First-principles data

[HSE06] H interstitial in amorphous Ga-Sn-O (Ga:Sn = 1:1), averaged over sites (remark: a learned potential made the glass; not checked against measurements; some of its traps are shallow in r2SCAN, and may ionise in a larger cell): energy as a hydroxyl beside two trapped electrons less that as a hydride (charge -1) = -1.16 eV